DFT results

rhombohedral TaV2MoO6 (R3); vdW-DF (remark: doubtful); calculated band gap 0.00 eV
Sc2BiO4Br, (101) film, about 7 Å thick (on the ordered crystal's own axes), with Se for the outermost O; HSEsol; calculated band gap 3.48 eV
B3P2Sb (P3m1); PBE+D2; calculated band gap 0.28 eV
trigonal Si3GeSn2 (P3m1), (11-20) surface plane, 4.2 Å film, hydrogen-capped; DFT-HSE06; calculated band gap 2.69 eV